{"compound": "LiTl3Zr3S8", "space_group": "R-3m, no. 166", "method": "r²SCAN", "Zr NQR frequency ν_NQR (highest line) [MHz]": 8.65}
{"compound": "Cs2PbYbCl6", "space_group": "Fm-3m", "method": "r2SCAN+rVV10", "Cl NQR frequency ν_NQR (highest line) [MHz]": 5.00}